{"compound": "amorphous Si2N2O with 1.7 NH2, 3.4 OH and 3.4 NH per nm²", "system": "surface Si atom (bonded to 3 O and N; 1.8 Å below the surface's top heavy atom)", "method": "r²SCAN on r²SCAN+rVV10 geometries", "remark": "one small patch, and a learned potential made the glass; the surface is metastable, as it has a lower form", "ground-state q_Bader(Si) [e]": 3.18, "Bader charge on core-ionised Si, counting the hole's positive charge [e]": 3.36}
{"compound": "an isolated pair of neutral Co and Cs atoms", "system": "lowest electronic state found, spin-unrestricted", "method": "scalar-relativistic Hartree-Fock", "remark": "unlike r2SCAN's", "net number of unpaired spins at a separation of 0.4 Å": 2, "net number of unpaired spins at a separation of 0.5 Å": 2, "net number of unpaired spins at a separation of 0.7 Å": 2, "net number of unpaired spins at a separation of 1.4 Å": 2, "net number of unpaired spins at a separation of 1.5 Å": 2, "net number of unpaired spins at a separation of 1.6 Å": 2}
{"compound": "AlN(10-10), with one NH2 on each top Al and one H on each top N, after replacing 2.2 NH2 per nm² by Cl", "system": "0.93 nm² cell", "method": "r²SCAN+rVV10", "nbb,broken per simulation cell": 0.0}
{"compound": "loss of one H atom from adsorbed AlHBr to the W(110) surface, leaving AlBr* and H*", "method": "harmonic transition-state theory on r²SCAN+rVV10//rev-vdW-DF2", "remark": "the same calculation in rev-vdW-DF2 missed its lab check on barriers", "log10 of the rate constant of the forward reaction in s⁻¹ at 200 °C": 9.9, "log10 of the rate constant of the forward reaction in s⁻¹ at 300 °C": 10.5, "log10 of the rate constant of the forward reaction in s⁻¹ at 400 °C": 10.9, "log10 of the backward rate constant in site⁻¹ s⁻¹ at 300 °C and unit coverages": 8.7}
{"compound": "reaction CFCl2(g) + e⁻ → CFCl⁺(g) + Cl(g) + 2e⁻", "method": "r²SCAN-D4//ωB97X-D3(BJ)", "remark": "not checked against measurements", "thermodynamic threshold (T = 0 K) [eV]": 12.65}
{"compound": "the gas-phase reaction Ru(acac)3 → Ru(acac)2(CH3) + CH3C(O)CHCO", "system": "acac: acetylacetonate", "method": "PBE0-D3(BJ)", "remark": "not checked against measurements", "ΔH_rxn at 298 K [kJ mol⁻¹]": 232.5, "ΔS_rxn (298 K, 1 bar) [J/(mol K)]": 223}
{"compound": "TiAlN2", "space_group": "I41/amd", "system": "Mo on Ti's site, an ordered alloy", "method": "r2SCAN", "Mo Bader charge [e]": 1.46, "local magnetic moment on Mo [Bohr magnetons]": 0.0, "relaxation volume [Å^3]": 1.2, "d_min(Mo-N) [angstrom]": 2.13}
{"compound": "process SF3Br(g) + e⁻ → SF3(g) + Br⁺(g) + 2e⁻", "method": "CCSD(T)//ωB97X-D3(BJ)", "remark": "not checked against measurements", "thermodynamic threshold (T = 0 K) [eV]": 13.47}
{"compound": "pristine Cu(111)", "system": "reaction HBpin → B(pin)* + H* (HBpin = pinacolborane), 0.88 nm² cell, gas at 10 Pa", "method": "transition-state theory on rev-vdW-DF2//r²SCAN+rVV10", "remark": "this method missed its lab check on sticking probabilities; assumes that the H is carried off", "log10 of the site-normalized net reaction rate in s⁻¹ at 150 °C, with competing channels neglected": 0.7, "log10 of the site-normalized net reaction rate in s⁻¹ at 250 °C, with competing channels neglected": 0.6, "log10 of the site-normalized net reaction rate in s⁻¹ at 350 °C, with competing channels neglected": 0.7, "log10 of the site-normalized net reaction rate in s⁻¹ at 450 °C, with competing channels neglected": 0.7}
{"compound": "Hf(NMe2)4 adsorbed on θ-TaN(0001), with a full layer of NH in the places of the next N", "system": "coverage 1.12 per nm², intact", "method": "r²SCAN+rVV10", "remark": "an idealized termination", "total Bader charge summed over the adsorbate atoms, net of nuclear charge [e]": 0.01, "adsorbate-induced work function change [eV]": 0.03}
{"compound": "β-Si3N4", "space_group": "P63/m", "system": "pair made of Si on the N site and a N monovacancy, on the N site with 3 Si neighbours at a mean 1.74 Å and the N site with 3 Si neighbours at a mean 1.74 Å, net spin 0 μB at charge 0 and 1 μB at charge -1, in a metastable form at charge 0", "method": "r2SCAN", "remark": "one charge is never the lowest (negative U); this method missed its lab check", "transition level ε(0/1-) measured from the VBM [eV]": 2.21, "transition level ε(0/1-) measured down from the CBM [eV]": 2.78}
{"compound": "Si(100)-(2×1) surface made up of H–Si–Si–NH2 dimers with all NH2 groups on one side of the row", "system": "band of the scissor of NH2 bonded to Si (3 modes per cell) at the reacting site after the step N-H* + MoO2Cl2 → N-MoO2Cl* + HCl, 1.2 nm² cell", "method": "PBEsol", "remark": "not checked against measurements; the product may have lower forms; rough, from few k-points", "integrated IR absorption intensity per cell, summed over both in-plane polarisations [km/mol]": 14}
{"compound": "substitutional F at the Zr site 4.3 Å below the Si-terminated ZrSi2(021) surface", "system": "axes c < a < b, F relaxes off the site", "method": "rev-vdW-DF2", "Δz of F from the topmost clean-surface atoms (positive outward) [angstrom]": -3.08, "F displacement from the ideal lattice site [angstrom]": 1.95, "minimum F–Si interatomic distance [angstrom]": 1.71, "net Bader charge of F [e]": -0.92, "max. host atom displacement [angstrom]": 0.65}
{"compound": "the reaction H2O* + F* → HF* + OH* on Ru(0001)", "method": "rev-vdW-DF2", "breaking O-H bond distance at the TS [angstrom]": 2.27, "H···F distance in the TS geometry (bond making) [angstrom]": 0.95, "modulus of the imaginary harmonic frequency of the transition structure on a rigid slab [cm^-1]": 319, "net Bader charge of the adsorbate at the transition state [e]": -0.58, "zero-point energy contribution to the forward activation barrier [eV]": -0.07}
{"compound": "the gas-phase reaction WF4 + H2 → WHF3 + HF", "method": "PBE0-D3(BJ)", "remark": "not checked against measurements", "heat of reaction at 298 K (ΔH, negative if exothermic) [kJ mol⁻¹]": 89.5, "ΔS_rxn at 298 K and 1 bar [J/(mol K)]": 51}
{"compound": "α-cristobalite SiO2(101) with 4.9 NH2 per nm²", "system": "reaction NH2* + BuSH → SBu* + NH3 (BuSH = butanethiol), 1.63 nm² cell, gas at 10 Pa", "method": "transition-state theory on r²SCAN+rVV10", "remark": "this method missed its lab check on sticking probabilities; a higher saddle may lie on the way; the slab has a lower form; the surface is metastable, as it has a lower form", "Arrhenius activation energy at 250 °C, relative to the adsorbed state [eV]": 1.03, "lg(A/s⁻¹) for the forward reaction of the adsorbed reactant, T = 250 °C": 10.8, "common logarithm of the forward reaction rate coefficient (per second, from the adsorbed state) at 250 °C": 0.8, "log10(k_−1/s⁻¹) for the reverse step at 250 °C": 10.7, "log10 of the reaction probability per surface collision at 250 °C": -11.0}
{"compound": "Ga2O3 with an amorphous structure", "system": "Ga atom (neighbours O at 1.83, 1.84, 1.86 and 1.86 Å; nearest metal Ga at 2.93 Å; 4.06 Å from the defect) at an O vacancy (charge +1; the missing O was bonded to 3 Ga; nearest metals Ga at 1.9 Å, Ga at 2.4 Å, Ga at 3.0 Å, Ga at 3.2 Å and Ga at 3.7 Å)", "method": "LAK on r²SCAN geometries", "remark": "not checked against measurements; a learned potential made the glass; the isotropic part lacks core polarization; this form is never the stable one in HSE06", "isotropic hyperfine parameter for ⁶⁹Ga [MHz]": 41.8, "principal hyperfine parameter Aii(⁶⁹Ga), smallest by absolute value [MHz]": 38.9, "⁶⁹Ga hyperfine principal value (intermediate in magnitude) [MHz]": 39.7, "principal ⁶⁹Ga hyperfine coupling constant of largest magnitude [MHz]": 46.7}
{"compound": "aqueous conversion of [SiO2F(OH)]²⁻ (tetrahedral, singlet) to [SiF(OH)5]²⁻ (octahedral, singlet)", "system": "balanced by liquid water", "method": "ωB97M-V/SMD//B3LYP-D4 with no outer waters", "remark": "not checked against measurements", "standard Gibbs energy change at 25 °C [kJ mol⁻¹]": 26.3}
{"compound": "diamond-cubic Ge", "space_group": "Fd-3m", "system": "interstitial C, at the measured lattice, charge 0, Cs symmetry, local vibrational mode: the 3rd highest of 3", "method": "r2SCAN", "remark": "the ground state's spin is unsure", "mode kinetic energy fraction on the defect C": 0.29, "higher of the kinetic energy distribution (KED) fractions for the 2 germanium atoms 1.93 Å from the defect's carbon": 0.21, "mode KE fraction on one Ge at 1.93 Å from defect C (lower of 2 values)": 0.21, "fractional contribution to the mode kinetic energy from a Ge neighbour 1.84 Å away from the C of the defect": 0.13, "angle of the mode eigenvector to a ⟨110⟩ axis at the defect's carbon atom [°]": 12}
{"compound": "ligand exchange between [SiO2(OH)2]²⁻ and H4SiO4 in water (yielding [SiO(H2SiO4)(OH)2]²⁻ + H2O)", "system": "ligand, in any protonation state: silicate", "method": "ωB97M-V/C-PCM//B3LYP-D4 with no outer waters", "remark": "not checked against measurements, and ωB97M-V/SMD's mean absolute error on binding constants is 8.1 log units", "log K value for the reaction at 25 °C": 13.1}
{"compound": "F_O defect in a-In-Ga-Zn-O with a cation ratio of In:Ga:Zn = 5:1:3", "system": "at an O site originally bonded to In at 2.07 Å, Zn at 2.15 Å, In at 2.23 Å, In at 2.34 Å, Fermi level at the conduction band minimum, against ½F2 and ½O2", "method": "HISS", "remark": "a learned potential made the glass; not checked against measurements; one site in one model; may include the glass's own relaxation; includes a lasting rearrangement of the glass", "energy of formation for charge state -1 [eV]": 0.19}
{"compound": "a shorted capacitor of polar (Pca21) Hf0.5Zr0.5O2 (001) between Ir(001) electrodes", "system": "8 cation planes thick, ordered alloy, fcc Ir strained to fit the film, abrupt single-domain model, polarization counted from cubic fluorite, planes counted from the interface that the polarization points away from", "method": "r²SCAN+rVV10", "remark": "not checked against measurements; the electrode is strained by up to 7.4%; an electrode reconstructed", "PDOS of cation plane 1 at the Fermi level [per eV per cation]": 0.052, "PDOS of cation plane 2 at the Fermi level [per eV per cation]": 0.0024, "PDOS of cation plane 3 at the Fermi level [per eV per cation]": 0.00014, "PDOS of cation plane 4 at the Fermi level [per eV per cation]": 1.4e-05, "PDOS of cation plane 5 at the Fermi level [per eV per cation]": 2.4e-05, "PDOS of cation plane 6 at the Fermi level [per eV per cation]": 0.00033}
{"compound": "P-substituted 2H-MoS2 (P63/mmc, 2.08% of S replaced, N_P = 7.7×10²⁰ cm⁻³)", "system": "bulk layered crystal, periodic array of neutral dopants, at the undoped r2SCAN+rVV10 lattice, no spin-orbit coupling", "method": "LAK on r²SCAN+rVV10 geometries", "remark": "not checked against measurements", "VBM position above EF in the charged, jellium-compensated undoped cell with the same hole count [eV]": 0.385}
{"compound": "F_O defect in a-In-Ga-Zn-O with a cation ratio of In:Ga:Zn = 3:2:1", "system": "at an O site originally bonded to Ga at 1.85 Å, Ga at 1.97 Å, In at 2.25 Å, In at 2.63 Å", "method": "HSE06", "remark": "a learned potential made the glass; not checked against measurements; one site in one model", "reaction energy Er for occupying the vacant O site from ½F2 (charge state going from 0 to +1, electron chemical potential at the CBM, negative if downhill) [eV]": -4.15, "reaction energy Er for occupying the vacant O site from ½F2 (charge state going from +2 to +1, electron chemical potential at the CBM, negative if downhill) [eV]": -3.91}